First-principles data

Li₄Ca₂MgSi₂N₆ (space group C2/m), In_Si center, site fraction 1/4 by vdW-DF-cx (remark: doubtful: the moment doesn't fit the electron count, so bands are partly filled on this k-mesh) -> total spin moment per cell 0.658 μ_B, largest on-site spin moment 0.113 μ_B
Na₃InCl₆ (space group R3̄), Te_Cl center, site fraction 1/18 by AM05 -> total spin moment per cell 1 μ_B, largest on-site spin moment 0.453 μ_B
stannite copper zinc silicon sulfide (space group I4̄2m), Ga_Zn center, site fraction 1/4 by r²SCAN (remark: doubtful) -> total spin moment per cell 0.111 μ_B, largest on-site spin moment 0.029 μ_B
NaMoTl₂F₆ (space group Fm3̄m), Pb_Tl center, site fraction 1/6 by r²SCAN -> total spin moment per cell 9.931 μ_B, largest on-site spin moment 1.976 μ_B
hafnium trisulfide (space group P2₁/m), Y_Hf center, site fraction 1/8 by SCAN -> total spin moment per cell 1 μ_B, largest on-site spin moment 0.072 μ_B
scandium vanadate (space group C2/c), Ir_V center, site fraction 1/4 by vdW-DF -> total spin moment per cell 2 μ_B, largest on-site spin moment 1.005 μ_B
Sr2ZnO3 (space group Immm), neutral Zn vacancy, 30-atom cell by r²SCAN+rVV10 -> total spin moment per cell 2 μ_B, largest on-site spin moment 0.241 μ_B
La₂SnO₅ (space group Pbam), Ga_Sn center, site fraction 1/4 by GGA-PBEsol (remark: doubtful: the moment doesn't fit the electron count, so bands are partly filled on this k-mesh) -> total spin moment per cell 0.691 μ_B, largest on-site spin moment 0.172 μ_B
defect chalcopyrite zinc aluminum telluride, Fe_Zn center, site fraction 1/5 by PBEsol+SOC -> total spin moment per cell 3.983 μ_B, largest on-site spin moment 3.194 μ_B, magnitude of the largest atomic orbital magnetic moment 0.104 μ_B
ordered GeS₁.₅Se₀.₅ (space group Cm), P_S center (site 2 of 3), doped with 16.7% phosphorus by optB88-vdW -> total spin moment per cell 1 μ_B, largest on-site spin moment 0.303 μ_B
Sr8AuP5 (space group I-4), neutral P vacancy (site 1 of 2), 28-atom cell by r²SCAN -> total spin moment per cell 1 μ_B, largest on-site spin moment 0.104 μ_B
Co₂FeAl (space group Fm3̄m), Cd_Al center, site fraction 1/8 by TASK (remark: doubtful) -> total spin moment per cell 43.69 μ_B